First-principles data

trigonal TlCu3O2 in #164 was studied in r²SCAN+U, where its mass per unit volume equals 7.23 g/cc and its energy above the convex hull of competing phases equals 57 meV/atom.

CsZn2P2 in I4/mmm was studied in r2SCAN meta-GGA, where its mean atomic volume equals 23.8 Å³/atom.

Within r2SCAN meta-GGA, trigonal ordered Ba0.5Ca0.5SnTeO6 in #149 is found to have a r2SCAN phonon thermal conductivity in the a direction at room temperature from Boltzmann transport theory of 6.69 W/(m K), a b-axis lattice thermal conductivity at room temperature from the Boltzmann transport equation with r2SCAN of 6.69 W/(m K), a κ_L along c at room temperature (r2SCAN-BTE) of 2.13 W/(m K), a thermal-conductivity-weighted median phonon mean free path at room temperature from r2SCAN BTE calculations of 26.1 nm, an isotope-pure κ_ph at room temperature, averaged over directions (BTE, r2SCAN) of 5.28 W/(m K) and a τ_4ph⁻¹/τ_tot⁻¹ for heat-carrying modes (r2SCAN-BTE, T = 300 K) of 5.4 %.

Within r²SCAN+rVV10, β-InSe in P63/mmc is found to have a r2SCAN phonon thermal conductivity in the a direction at room temperature from Boltzmann transport theory of 12.05 W/(m K), a b-axis lattice thermal conductivity at room temperature from the Boltzmann transport equation with r2SCAN of 12.05 W/(m K), a κ_L along c at room temperature (r2SCAN-BTE) of 1.66 W/(m K), a thermal-conductivity-weighted median phonon mean free path at room temperature from r2SCAN BTE calculations of 101.3 nm, an isotope-pure κ_ph at room temperature, averaged over directions (BTE, r2SCAN) of 8.75 W/(m K) and a τ_4ph⁻¹/τ_tot⁻¹ for heat-carrying modes (r2SCAN-BTE, T = 300 K) of 16.5 %. When InSe (γ, R3m) is measured, the thermal conductivity is 8.5 W/(m K) (in the basal plane) and the thermal conductivity is 1.74 W/(m K) (along c).

hexagonal MgZrTc4 in #186 was studied in r2SCAN meta-GGA, where its compression modulus equals 207 GPa.

monoclinic Cs3NiO3 in #14 was studied in r²SCAN+U, where its mean atomic volume equals 23.6 Å³/atom.

monoclinic Cd2ZnInGaAs2Se2S in #8 was studied in r2SCAN meta-GGA, where its mass per unit volume equals 5.31 g/cc, its energy above the convex hull of competing phases equals 46 meV/atom and its energy of cohesion equals 2.88 eV atom⁻¹.

Within r2SCAN meta-GGA, monoclinic AgGa2Ge2As5 in #5 is found to have a net magnetic moment μ of 0.00 μB per atom.

Within HSE06 hybrid DFT, O3-NaVS2 in #166 is found to have a computed minimum direct band gap of 1.38 eV.

monoclinic KBi(CO3)2 in #4 was studied in rev-vdW-DF2, where its ΔH_f equals -1.61 eV atom⁻¹.

monoclinic Ge5P12Se5 in #6 was studied in vdW-DF-cx, where its mass per unit volume equals 4.19 g/cc and its energy above the convex hull of competing phases equals 17 meV/atom.

orthorhombic Na2AuP in #63 (temperature: 600, bands: hse06, carriers: electrons, doping: 19) was studied in phonons at Γ and the response to a field (r²SCAN), where its total (electronic + ionic) dielectric constant passed to AMSET equals 21.8 and its effective polar-optical-phonon (POP) energy equals 23 meV.

Within r2SCAN meta-GGA, CoAu2AlO4 in R-3m is found to have a mean atomic volume of 11.0 Å³/atom.

Within r2SCAN meta-GGA, cubic ordered In0.25Al0.75N in #215 is found to have a computed band gap of 3.01 eV.

Within r2SCAN meta-GGA, trigonal CaY3O2N2 in #156 is found to have a net magnetic moment μ of 0.00 μB per atom.

tetragonal Mg2Hg in #129 was studied in r2SCAN meta-GGA, where its electron mean free path–resistivity product λρ_0 equals 10.3 10⁻¹⁶ Ω m², its ρ × λ (best axis) equals 9.5 10⁻¹⁶ Ω m², its product of bulk resistivity and mean free path along the least favourable axis equals 12.4 10⁻¹⁶ Ω m² and its spin polarization of the current (negative for minority spin) equals 0.00 %.